| Formula | Space group | Case | Theory | Remark | Result | experiment |
|---|---|---|---|---|---|---|
| RbGaF4 | - | thin (100)-oriented layer, ~7 Å thick, indexed on the ordered crystal's axes, outermost F replaced by Cl | GGA-PBE | - | calculated direct gap E_g,dir 5.377 eV | - |
| calcium nitride chloride | P-3m1, no. 164 | substitutional C on the N site, substitution level 1/9 | DFT-LDA | doubtful: it includes the strain energy of another functional's geometry | energy of substitution 5.26 eV | - |
| Ruddlesden–Popper Li2SrNb2O7 | Cmcm, no. 63 | neutral O vacancy defect (site 2 of 4), supercell size: 24 atoms | GGA-PBE | - | average outward displacement of the defect's nearest neighbors 0.090 angstrom; largest displacement of a host atom 0.593 angstrom | - |
| WAlAs | I4mm, no. 107 | (110) facet, film 9.3 angstroms in thickness | GGA-PBEsol | - | mean NN distance 2.591 angstrom; z_max − z_min of the slab's atomic positions 7.252 angstrom; shortest interatomic distance d_min 2.522 angstrom | - |
| ilmenite-type zinc metatitanate | - | - | r²SCAN | - | ΔE_f -2.66 eV atom⁻¹ | formation enthalpy -309.1 kcal/mol (298 K) |
| W2SSe2Te | Cm, no. 8 | isolated sheet, 1 monolayer | r2SCAN+D3(BJ) | doubtful | IP 4.91 eV | - |
| hexagonal germanium dioxide | - | - | HSE | - | calculated largest gap near E_F 5.425 eV; calculated ε(lowest unoccupied) − ε(highest occupied) 5.425 eV | band gap 6.6 eV (hexagonal, quartz type) |
| CdHgZnTe3 | Imm2, no. 44 | (010) facet, film 11.4 angstroms in thickness | PBE+D3(BJ) | - | electron affinity 4.17 eV | - |
| Al2SbAs | P-4m2 | Te substituting for As, 1 in 8 | DFT-LDA | doubtful | total spin moment per cell 0.000 μB; maximum spin magnetic moment on a single atom 0.000 μB | - |
| InGa2Al2Sb5 | R3m, no. 160 | (11-20) facet, film 4.4 angstroms in thickness | GGA-PBE | doubtful: it includes the strain energy of another functional's geometry | E_surf 0.36 J m⁻² | - |
| 3R-NbS2 | R3m | sheet, 1 layer | DFT-LDA | doubtful: it includes the strain energy of another functional's geometry | ΔE_f -1.18 eV atom⁻¹ | - |
| Pt4GeSi | C2/m, no. 12 | - | GGA-PBEsol | doubtful: it includes the strain energy of another functional's geometry | ΔE_f -0.48 eV atom⁻¹ | - |
| rocksalt silver chloride | - | neutral Li in an interstitial position, 32-atom host supercell, Ag-rich regime | GGA-PBEsol | - | energy of formation -1.01 eV | - |
| aluminum nitride | F-43m, no. 216 | substitutional C on the N site, substitution level 1/27 | HSE06+D3(BJ)-ATM | - | calculated largest gap near E_F 3.265 eV; calculated ε(lowest unoccupied) − ε(highest occupied) 0.000 eV; total spin moment per cell 1 μB; maximum spin magnetic moment on a single atom 0.382 μB | undoped AlN (zincblende, F-43m): band gap 5.34 eV |
| NbSiAs | P4/nmm | Ta substituting for Nb, 1 in 8 | r²SCAN | - | energy of substitution 0.31 eV | - |
| Al2GaP2As | Imm2, no. 44 | (010) facet, film 11.7 angstroms in thickness | GGA-PBEsol | - | calculated direct gap E_g,dir 1.537 eV | - |